Calculated properties

Ba2SrB18 [P4/mmm], interstitial Cl | r2SCAN | Cl binding energy (one added atom): -4.37 eV | relaxation volume Ω<sub>rel</sub> of an interstitial chlorine atom: 26.0 Å3 | change in total magnetization of the cell upon insertion of one Cl atom: 0.00 μB